First-principles data

| crystal | space group | functional | nanoparticle formation energy ΔE_f at a size of 5 nm, using slab models relaxed only with a machine-learned interatomic potential [eV per atom] |
|---|---|---|---|
| La₃BiN | P6₃/mmc | r2SCAN+rVV10, with faces that a learned potential relaxed and DFT didn't | -1.011 |